First-principles data

In$_{2}$PAs(11$\bar{2}$0) slab in No. 187, 7.7 Å thick layer by PET-MAD-S 1.6 (machine-learned potential) -> γ$_{surf}$ 0.35 J/m²
AuCu$_{2}$Zn(100) slab in No. 119, 9.4 Å thick layer by WC (remark: doubtful: it includes the strain energy of another functional's geometry) -> γ$_{surf}$ 1.47 J/m²
LuHOSe(010) slab in No. 11, 3.9 Å thick layer by AM05 (remark: doubtful: it includes the strain energy of another functional's geometry) -> γ$_{surf}$ 0.57 J/m²
Ta3Nb2VC6 in C2/m, (010) surface, 14.0 Å film by PET-OMat-S (machine-learned potential) -> γ$_{surf}$ 2.83 J/m²
MnAu$_{5}$Cu$_{6}$(001) slab in No. 71, 17.8 Å thick layer by SevenNet-0 (machine-learned potential) -> γ$_{surf}$ 0.91 J/m²
In$_{2}$GaP$_{2}$As(010) slab in No. 8, 4.1 Å thick layer by DFT (PBEsol) -> γ$_{surf}$ 0.54 J/m²
Hf$_{6}$Fe$_{5}$Ni(001) slab in No. 71, 19.8 Å thick layer by hybrid DFT (HSE06) (remark: doubtful: it includes the strain energy of another functional's geometry) -> γ$_{surf}$ 2.71 J/m²
SrAlSiH(11$\bar{2}$0) slab in No. 156, 16.8 Å thick layer by DFT-LDA (remark: doubtful: it includes the strain energy of another functional's geometry) -> γ$_{surf}$ 1.12 J/m²
SrSnS$_{2}$(100) slab in No. 11, 8.4 Å thick layer by DFT-LDA (remark: doubtful: it includes the strain energy of another functional's geometry) -> γ$_{surf}$ 0.66 J/m²
V$_{5}$Si(010) slab in No. 65, 18.3 Å thick layer by DFT (PBEsol) -> γ$_{surf}$ 3.16 J/m²
Hf6Si2P in P-62m, (10-10) surface, 6.2 Å film by DFT (r2SCAN) -> γ$_{surf}$ 2.36 J/m²
RhCo$_{4}$Pt$_{3}$(010) slab in No. 12, 4.0 Å thick layer by DFT (r2SCAN) -> γ$_{surf}$ 2.21 J/m²
Sc$_{2}$Ag$_{2}$C(10$\bar{1}$1) slab in No. 166, 11.2 Å thick layer by PET-OMAD-S (machine-learned potential) (remark: doubtful: the cells may differ in a second way, such as a distortion that only some of them made, so their differences needn't come from the stated change) -> γ$_{surf}$ 0.88 J/m²
Cd4HgS4Se in R3m, (11-20) surface, 8.3 Å film by r2SCAN+D3(BJ) -> γ$_{surf}$ 0.50 J/m²
NbW(111) slab in No. 227, 7.4 Å thick layer by PBEsol+SOC -> γ$_{surf}$ 3.29 J/m²
WMo$_{9}$(110) slab in No. 123, 4.4 Å thick layer by DFT (PBEsol) -> γ$_{surf}$ 3.04 J/m²